C₄H₉CdCl₃N₂O in No. 14 by r2SCAN+rVV10 -> heat of formation -0.57 eV per atom
CaLa₂Rh₄Sn₃ in No. 115 by DFT-r2SCAN -> heat of formation -0.76 eV per atom